{"compound": "SrAs", "space_group": "P-62m", "system": "(10-10) surface", "method": "r2SCAN meta-GGA", "surface energy γ [J/m²]": 0.90}
{"compound": "Ca3HgSn2As2Se2", "space_group": "P-3m1", "system": "(0001) surface", "method": "r²SCAN+rVV10", "surface energy γ [J/m²]": 0.24}